Calculated properties

LiTi2N3 (Immm)
functional: HSE06
calculated min. direct gap: 1.78 eV
calculated electronic band gap E_g with SOC included: 1.00 eV

Co2As2O7 (P-1)
functional: HSE06
calculated min. direct gap: 3.52 eV

Ra2EuRhO6 (Fm-3m)
functional: HSE06
calculated min. direct gap: 0.37 eV

CaScF5 (C2/c)
functional: HSE06
calculated min. direct gap: 8.97 eV
calculated electronic band gap E_g with SOC included: 8.97 eV

HgP2 (P43212)
functional: HSE06
calculated min. direct gap: 1.91 eV
calculated electronic band gap E_g with SOC included: 1.80 eV
calculated spin-orbit-corrected direct band-gap energy: 1.92 eV

Yb6IrO12 (R-3)
functional: r2SCAN
calculated min. direct gap: 0.54 eV
calculated electronic band gap E_g with SOC included: 0.25 eV

Cs2CuVSe4 (Fddd)
functional: HSE06
calculated min. direct gap: 2.32 eV
calculated electronic band gap E_g with SOC included: 1.95 eV

NaCuZrCl6 (P-31c)
functional: r2SCAN+rVV10
calculated min. direct gap: 1.31 eV

LiTlZnCl4 (P21/m)
functional: r2SCAN+rVV10
calculated min. direct gap: 4.79 eV
calculated electronic band gap E_g with SOC included: 4.35 eV

ErPS4 (I41/acd)
functional: HSE06
remark: 4f levels left out
calculated min. direct gap: 3.22 eV

K2PtI2Br4 (I4/mmm)
functional: HSE06
calculated min. direct gap: 1.54 eV
calculated electronic band gap E_g with SOC included: 1.24 eV
calculated spin-orbit-corrected direct band-gap energy: 1.56 eV

RbKLiAs (R3m)
functional: HSE06
calculated min. direct gap: 0.79 eV
calculated electronic band gap E_g with SOC included: 0.72 eV